Compound	Space group	System	observed	Functional	Remark	Magnetic moment [μB/atom]
Fe4ZnGa3	R-3m	-0.8% uniaxial strain along [1-100]	-	HISS	doubtful: the run may have ended in a false, metastable or unconverged electronic or spin state	1.3
NiPdBa2Sb2	No. 187	under biaxial strain of +2.4% in the (0001) plane, other dimensions fixed	-	r2SCAN meta-GGA	-	0.1
L21 InPd2Mn	-	-	-	DFT-LDA	-	1.0
Re2Nb2Se5Te3	No. 156	lattice fixed to that of Pt2Re2Se5Te3	-	HSE06 hybrid DFT	-	0.1
Ni7Fe5	No. 12	-	-	DFT (PBEsol)	-	1.5
Co2Pt	P-3m1	+2% biaxial strain in the (0001) plane, other dimensions held	-	r2SCAN-L	-	1.3
alpha-MoNiO4	No. 12	+2.4% (001) biaxial strain	-	HISS	-	0.3
Al8PdIrFe6	No. 139	-	-	TPSS	-	0.2
Pt2ReSSe5	No. 156	-	-	DFT (PBEsol)	-	0.1
UAs2	Pnma	-	-	r2SCAN+SOC	-	0.6
IrRuNb2O8	No. 44	under biaxial strain of +1.5% in the (001) plane, other dimensions fixed	-	TPSS	-	0.1
RhFe4Mn5	No. 123	-	-	DFT (PBEsol)	-	1.6
Ga2ZnIr2Co2Ru	No. 99	-	-	BEEF-vdW	-	0.5
PbFeCu	No. 129	lattice fixed to that of CuFeSb	-	DFT (PBEsol)	-	0.7
Ta3NiO8	Cm	-	-	DFT (PBEsol)	-	0.1
PtRhFe	No. 129	-	-	PBEsol+SOC	-	1.0
Pt4FeNi3	No. 123	-	-	PBEsol+SOC	-	0.7
MnPd3Ag4	Immm	spins alternating (001) planes	-	DFT (PBEsol)	-	0.0
Ni3Au	P63/mmc	-	Ni0.75Au0.25 (alloy, Fm-3m): saturation moment per atom 0.32 μB (quenched solid solution, from saturation magnetisation extrapolated to 0 K)	DFT (PBEsol)	-	0.4
Co2Pt7	P-31m	on the lattice of Rh2Pt7	-	LDA (VWN)	-	0.7
UIr2	Fd-3m	-	-	PBEsol+SOC	doubtful	0.3
IrF4	No. 43	P = 2.5 GPa	-	DFT (PBEsol)	-	0.2
InAuCoPd	No. 47	-	-	vdW-DF-cx	-	0.3
TiCr4Se8	No. 164	-	-	r2SCAN meta-GGA	-	0.9
CrRePt6	P4/mmm	-	-	PBEsol+SOC	-	0.5
VHf	No. 221	parallel spin alignment	-	DFT (PBEsol)	-	0.9
Ru2Bi3ScO9	No. 12	-	-	HISS	-	0.1
CoFeCrYC	No. 47	-4.5% (001) biaxial strain	-	r2SCAN meta-GGA	-	0.8
Co4Pt4Ge	No. 139	-	-	r2SCAN meta-GGA	-	0.9
MnCa2I6	No. 162	P = 1 GPa	-	r2SCAN meta-GGA	-	0.6
NbW2Co4	I4mm	-	-	MS-PBEl	-	0.9
Co2Sr2O5	No. 123	-	-	DFT (PBEsol)	-	0.4